Calculated properties

Crystal & Symmetry & Method & Result \\
\hline
CsLiThBr6 & P-31c & r²SCAN+rVV10 shifted to the HSE06 gap & RI at 589 nm (polarization ⊥ c) 1.74; real part of the refractive index for E ∥ c at 589 nm 1.73 \\
Ba2Ca2BiSbSe & I4mm, #107 & r²SCAN shifted to the HSE06 gap with spin–orbit coupling & RI at 589 nm (polarization ⊥ c) 3.37; real part of the refractive index for E ∥ c at 589 nm 3.80 \\
MnGe2F6 & C2/c, #15 & r²SCAN+U shifted to the HSE06 gap & refractive index at 589 nm at 6° to the c axis 1.66; refractive index at 589 nm for light polarized along b 1.67; n(589 nm) nearly ⊥ bc 1.71 \\
Fr2ThF6 & P-62m, #189 & r²SCAN shifted to the HSE06 gap with spin–orbit coupling & RI at 589 nm (polarization ⊥ c) 1.60; real part of the refractive index for E ∥ c at 589 nm 1.62 \\
C10H10N2 & P21, #4 & r²SCAN+rVV10 shifted to the HSE06 gap & refractive index at 589 nm for light polarized along b 1.66; RI at 589 nm (vibration direction 32° from a) 1.72; refractive index at 589 nm at 32° to the c axis 2.31 \\
CoSc7Br12 & R-3 & r²SCAN+rVV10 shifted to the HSE06 gap & RI at 589 nm (polarization ⊥ c) 2.15; real part of the refractive index for E ∥ c at 589 nm 2.19 \\
Sr4NiO6 & R-3c & r²SCAN+U shifted to the HSE06 gap & RI at 589 nm (polarization ⊥ c) 2.32; real part of the refractive index for E ∥ c at 589 nm 2.35 \\
Cs3LaAc2Te6 & C2/m, #12 & r²SCAN shifted to the HSE06 gap with spin–orbit coupling & refractive index along c* at a wavelength of 589 nm 2.47; refractive index at 589 nm for light polarized along b 2.64; index of refraction along a at a wavelength of 589 nm 2.64 \\